First-principles data

With DFT (PBEsol), we obtain for Ge3SeTe2 (space group P3m1, #156) a lowest zone-centre optic mode frequency (negative when imaginary) of 64.68 cm-1.

Calculations on C4H8I4Sn (space group P-42_1c, #114) (external pressure of 4.5 GPa) with r2SCAN+D3(BJ) yield a lowest zone-centre optic mode frequency (negative when imaginary) of -27.85 cm-1.

Calculations on LaCu5 (space group F-43m) with PET-OMAD-S (machine-learned potential) yield a lowest zone-centre optic mode frequency (negative when imaginary) of 85.77 cm-1.

Calculations on Ta3SnC (space group Cmcm) with DFT (PBEsol) yield a lowest zone-centre optic mode frequency (negative when imaginary) of 76.24 cm-1.

With PET-MAD-S 1.6 (machine-learned potential), we obtain for La2GaTe (space group R-3m, #166) a lowest zone-centre optic mode frequency (negative when imaginary) of 83.65 cm-1.

Calculations on Na5FCl4 (space group I4/mmm, #139) with SevenNet-l3i5+D3(BJ) (machine-learned potential) yield a lowest zone-centre optic mode frequency (negative when imaginary) of -109.3 cm-1.

Calculations on Lu2Zr2S7 (space group Fd-3m, #227) with SevenNet-0 (machine-learned potential) yield a lowest zone-centre optic mode frequency (negative when imaginary) of 27.88 cm-1.

Calculations on MnPd2Co (space group I4/mmm, #139) with SevenNet-l3i5 (machine-learned potential) yield a lowest zone-centre optic mode frequency (negative when imaginary) of 88.25 cm-1.

With PET-MAD-S 1.6 (machine-learned potential), we obtain for RhGeS (space group P2_1/c, #14) a lowest zone-centre optic mode frequency (negative when imaginary) of 99.46 cm-1.

Calculations on ScInAl2N4 (space group P3m1, #156) (uniaxial ε_[0001] = -3%, ε_⊥ = 0) with DFT (PBEsol) yield a lowest zone-centre optic mode frequency (negative when imaginary) of 85.57 cm-1, a relative permittivity ε_r (electronic contribution, averaged over directions) of 5.860 and a zero-frequency electronic refractive index (directional average) of 2.421.

With GFN1-xTB (tight binding), we obtain for TaW7 (space group P4/mmm) a lowest zone-centre optic mode frequency (negative when imaginary) of 109.5 cm-1.

Calculations on Ti3ZnN2 (space group P63/mmc) with PET-MAD-S 1.6 (machine-learned potential) yield a lowest zone-centre optic mode frequency (negative when imaginary) of 62.67 cm-1.

With PET-MAD-S 1.6 (machine-learned potential), we obtain for La2CuAu3Sb4 (space group P-4m2) a lowest zone-centre optic mode frequency (negative when imaginary) of -33.32 cm-1.

With rVV10, we obtain for C18H4F4N4O4 (space group P-1, #2) a lowest zone-centre optic mode frequency (negative when imaginary) of 39.92 cm-1.

With rVV10, we obtain for XeC2O4F2 (space group C2/m, #12) (external pressure of 1.5 GPa) (remark: doubtful) a lowest zone-centre optic mode frequency (negative when imaginary) of 66.41 cm-1.

Calculations on Pt3Cu5 (space group I-4m2, #119) with PET-OMat-S (machine-learned potential) yield a lowest zone-centre optic mode frequency (negative when imaginary) of 84.52 cm-1.

With PET-OMat-S (machine-learned potential), we obtain for Pt2Pb3Se3Te2 (space group R-3m, #166) a lowest zone-centre optic mode frequency (negative when imaginary) of 30.76 cm-1.

With r2SCAN+D3(BJ), we obtain for C30H32N2O2 (space group P-1) (at 3 GPa) a lowest zone-centre optic mode frequency (negative when imaginary) of 63.58 cm-1.

With PET-MAD-S 1.6 (machine-learned potential), we obtain for KLiCrO4 (space group I-4, #82) a lowest zone-centre optic mode frequency (negative when imaginary) of 27.75 cm-1.

With PET-OMat-S (machine-learned potential), we obtain for La4InSnGe4 (space group P4/m, #83) a lowest zone-centre optic mode frequency (negative when imaginary) of 50.29 cm-1.

With DFT (PBEsol), we obtain for La2Mo4O15 (space group P2_1/c, #14) (under biaxial strain of -0.5% in the (001) plane) a lowest zone-centre optic mode frequency (negative when imaginary) of 40.92 cm-1.

Calculations on YbPt3B2 (space group P6/mmm, #191) with DFT (PBEsol) yield a lowest zone-centre optic mode frequency (negative when imaginary) of -36.65 cm-1.

Calculations on ZnHgSSe (space group P3m1) with MACE-MPA-0+D3(BJ) (machine-learned potential) yield a lowest zone-centre optic mode frequency (negative when imaginary) of 31.54 cm-1.

Calculations on ZnB2SiO6 (space group R-3) with CHGNet 0.3.0 (machine-learned potential) yield a lowest zone-centre optic mode frequency (negative when imaginary) of 168.6 cm-1.

Calculations on Ga7AlTeSe7 (space group P3m1, #156) with MACE-MPA-0+D3(BJ) (machine-learned potential) yield a lowest zone-centre optic mode frequency (negative when imaginary) of 15.72 cm-1.

With MACE-MPA-0 (machine-learned potential), we obtain for AlSn2NbO6 (space group Amm2, #38) (remark: doubtful: it relaxed to a cell whose proportions differ from the given one's by over 8%) a lowest zone-centre optic mode frequency (negative when imaginary) of 72.30 cm-1.

Calculations on CTe2 (space group Cmce, #64) (external pressure of 6 GPa) with vdW-DF-C09 yield a lowest zone-centre optic mode frequency (negative when imaginary) of -183.0 cm-1.

Calculations on YAgCuPb (space group F-43m) with r2SCAN meta-GGA yield a lowest zone-centre optic mode frequency (negative when imaginary) of 89.51 cm-1.

Calculations on Ca3PSb (space group Pmmn, #59) with DFT (PBEsol) yield a lowest zone-centre optic mode frequency (negative when imaginary) of 36.32 cm-1.

With SevenNet-0 (machine-learned potential), we obtain for Ti5FeSn2O (space group Cm, #8) a lowest zone-centre optic mode frequency (negative when imaginary) of 71.00 cm-1.

With rVV10, we obtain for V2ReS6 (space group Cm, #8) a lowest zone-centre optic mode frequency (negative when imaginary) of 157.4 cm-1.

With MACE-MPA-0 (machine-learned potential), we obtain for Nb2V2Si3 (space group C2/m, #12) a lowest zone-centre optic mode frequency (negative when imaginary) of 88.63 cm-1.